Calculated properties

Compound & Symmetry & Case & Functional & Isotropic ¹⁴N hyperfine coupling a [MHz] & Axial ¹⁴N hyperfine coupling b (A∥ = a + 2b) [MHz] & Quadrupole coupling eQVzz/h of ¹⁴N [MHz] & Net spin on the atom (in its Voronoi cell) [electrons] \\
\hline
AlN & - & pair made of Mg substituting for Al and S substituting for N, charge +1, spin 1/2, about Cs symmetry, nucleus: N with 4 Al at 1.87 to 1.90 Å, 2.92 Å from the atom with the most spin, mean of 2 alike & PBEsol on HSE06 geometries & 0.80 & 2.56 & 0.13 & 0.048 \\
wurtzite GaN & P63mc & As on N's site next to Be on Ga's site, charge 0, spin 1/2, about Cs symmetry, nucleus: N with 1 Be at 1.73 Å and 3 Ga at 1.95 to 1.97 Å, 2.99 Å from the atom with the most spin, mean of 2 alike & PBEsol on HSE06 geometries & 9.31 & 3.67 & -0.97 & 0.074 \\